| Compound | Symmetry | Case | Theory | Remark | Defect formation energy [eV] |
|---|---|---|---|---|---|
| Pd₂US₄ | C2/c | neutral palladium vacancy, 28-atom cell, μi = μi(pure element) | r2SCAN | - | 1.91 |
| Cu₂MgP₂O₈ | P1 | neutral phosphorus-on-copper antisite defect (site 2 of 2), 26-atom cell, μi = μi(pure element) | GAM | doubtful: it includes the strain energy of another functional's geometry | 0.35 |
| Al₃Ga₄As₆Sb | Cm | neutral aluminum vacancy (site 1 of 3), 56-atom cell, μi = μi(pure element) | LDA | doubtful: it includes the strain energy of another functional's geometry | 3.14 |
| Co₁₂W₂NbTa | P3m1 | neutral tungsten vacancy (site 2 of 2), 48-atom cell, μi = μi(pure element) | BEEF-vdW | doubtful: it includes the strain energy of another functional's geometry | 3.19 |
| Pt3Cu2Al3 | P4mm | neutral Al vacancy (next to 4 Al, 4 Cu and 4 Pt), 32-atom cell, from the pure elements | HSE06 | doubtful: it includes the strain energy of another functional's geometry | 1.82 |
| In₃RuY | Pm3̄m | neutral ruthenium-on-indium antisite defect (14-fold site), 30-atom cell, μi = μi(pure element) | HSE06 | doubtful: it includes the strain energy of another functional's geometry | 1.68 |
| thallium monobromide (TlBr) | Cmcm | neutral thallium vacancy, bromine-rich, 24 atoms/cell | LDA | doubtful: it includes the strain energy of another functional's geometry | 0.15 |
| HfAu₃NaTe₄ | P4̄3m | neutral tellurium vacancy, 36-atom cell, μi = μi(pure element) | HSE06 | doubtful: it includes the strain energy of another functional's geometry | 2.70 |
| Ti₃Cu₂O₈ | C2/m | neutral lithium interstitial, 26-atom cell, μi = μi(pure element) | r2SCAN | not the ground state | -2.93 |
| Nb₅Ta₃As₃P₅ | Cm | neutral hydrogen interstitial, 32-atom cell, μi = μi(pure element) | r2SCAN | - | -0.12 |
| CdMgSSe | Cm | neutral selenium vacancy (next to 3 Cd and 1 Mg), 36-atom cell, μi = μi(pure element) | HSE06 | doubtful: it includes the strain energy of another functional's geometry | 3.10 |
| Co₃Fe₅ | P4/mmm | neutral cobalt vacancy (site 1 of 2), iron-rich, 32 atoms/cell | BEEF-vdW | doubtful: it includes the strain energy of another functional's geometry | 1.53 |
| Ag₄Sc₃Ge₂ | P31m | neutral nitrogen interstitial, 27-atom cell, μi = μi(pure element) | HSE06 | doubtful: it includes the strain energy of another functional's geometry | -0.25 |
| Pt₂Sn₂S₇Te | Cm | neutral sulfur vacancy (site 3 of 5), 24-atom cell, μi = μi(pure element) | PBEsol | - | 1.62 |
| ZnLiRbSe₂ | I4̄m2 | neutral zinc-on-lithium antisite defect, 25-atom cell, μi = μi(pure element) | r2SCAN+D3(BJ)-ATM | - | 3.24 |
| ZrScSi | P6̄2m | neutral zirconium vacancy, 27-atom cell, μi = μi(pure element) | LDA | doubtful: it includes the strain energy of another functional's geometry | 2.87 |
| Al₄Zn₃PdCa₂ | P4̄m2 | neutral aluminum vacancy (site 1 of 3), 30-atom cell, μi = μi(pure element) | PET-OMat-S (machine-learned potential) | - | 1.27 |
| Cu₃NiSc₄ | P4/mmm | neutral nickel-on-copper antisite defect (site 2 of 2), 32-atom cell, μi = μi(pure element) | r2SCAN | - | -0.38 |
| NbRuGe | P-6m2 | neutral Ru-on-Nb antisite, 36-atom cell, from the pure elements | optB88-vdW | doubtful: it includes the strain energy of another functional's geometry | 0.81 |
| SnGa₂Ti₅ | Fmmm | neutral titanium vacancy (site 1 of 3), 32-atom cell, μi = μi(pure element) | HSE06 | doubtful: it includes the strain energy of another functional's geometry | 1.96 |
| 1T-platinum(IV) selenide | - | neutral oxygen interstitial, selenium-rich, 27 atoms/cell | SevenNet-l3i5 (machine-learned potential) | doubtful: it includes the strain energy of another functional's geometry | 0.33 |
| InPd₃Nb₁₂ | Pmmm | neutral palladium vacancy (site 2 of 2), 32-atom cell, μi = μi(pure element) | PBEsol | - | 3.96 |
| Pd₃PtSr₂Si₄ | C222 | neutral nitrogen interstitial, 30-atom cell, μi = μi(pure element) | SG4 | doubtful: it includes the strain energy of another functional's geometry | 0.13 |
| Cs2Sr2AsSb | P4mm | neutral Sr interstitial, 24-atom cell, from the pure elements | MACE-MPA-0 (machine-learned potential) | - | 1.43 |